Simulation summary

| formula | symmetry | system | method | result |
|---|---|---|---|---|
| IrV | - | thin film exposing the (110) face, about 8 Å thick, with Pt for the outermost Ir | DFT (LDA) | magnetization M 0.0 μ_B/atom |
| Hf2TiVO8 | P2/m, monoclinic | - | hybrid DFT (HSE06) | calculated E_gap (HOMO-LUMO) 2.842 eV; maximum site-projected spin moment 1.019 μ_B |